Simulation summary

At the PBE level, Hf2TiSiO8 (Pm) (remark: doubtful: it includes the strain energy of another functional's geometry) shows an energy relative to the composition-weighted average of HfTiO4 and HfSiO4 in their P21/m forms of 40.84 meV atom⁻¹.